Simulation summary

| compound | space group | system | functional | remark | result |
|---|---|---|---|---|---|
| InB₄PSb₂As₂ | P1 | - | DFT-r2SCAN | - | volume 17 Å^3/atom |
| Co₂NiMgN | P4/mmm | - | DFT-PBEsol | - | enthalpy of formation -0.2 eV per atom |
| CaLaAlSi | Amm2 | - | DFT-HSE06 | - | D(E) averaged from about 0.4 eV below to about 0.4 eV above E_F 0.415 states/eV per atom |
| GaAsS4 | I-4 | - | PET-MAD-S 1.6+D3(BJ) (machine-learned potential) | - | c44 30.15 GPa; Hill-averaged Poisson ratio 0.233; longitudinal sound speed in the polycrystalline material 3.902 km s⁻¹; aggregate shear-wave velocity V_S 2.303 km s⁻¹; Debye characteristic temperature from elastic data 265.6 K |
| TaPO₅ | P4/nmm | - | r²SCAN+D3(BJ) | doubtful: it includes the strain energy of another functional's geometry | enthalpy of formation -2.8 eV per atom |
| Ti₁₀CdIn | C2/m | -2% axial strain in the [100] direction | DFT-PBEsol | - | D(E) averaged from about 0.4 eV below to about 0.4 eV above E_F 1.330 states/eV per atom; ΔE vs. the undeformed cell 1.257 meV atom⁻¹; uniaxial stress σ (positive in tension) -1.007 GPa |
| Cs₃K₃Br₂ClI₃ | Cm | - | DFT-PBEsol | - | G_Hill 5.95 GPa; VRH-averaged elastic modulus E 15.39 GPa; Γ-point frequency of the computational cell's topmost phonon branch 114.5 cm-1; mixing energy relative to CsKBrI and CsKClI in the R3m structure 0.924 meV atom⁻¹; Hill-averaged Poisson ratio 0.292; longitudinal sound speed in the polycrystalline material 2.421 km s⁻¹ |
| IrPTe | P2₁3 | - | DFT-PBEsol | - | n_∞ (orientational average) 4.257; birefringence (n_e − n_o) 0.000 |
| Cs₃SO₄Br | P4̄3m | - | DFT-r2SCAN | - | electron band mass 0.49 m0 |
| Ag₂Cu | I4/mcm | - | PET-OMAD-S (machine-learned potential) | - | enthalpy of formation 0.1 eV per atom |
| CsRbHgO2 | I4mm | - | DFT-HSE06 | - | enthalpy of formation -1.0 eV per atom |
| Pb₂Zn₄S₅Se | R3m | with the lattice vectors of Hg₂Zn₄S₅Se | DFT-HSE06 | - | lowest optical-branch frequency at the BZ center (negative for an imaginary mode) -45.19 cm-1 |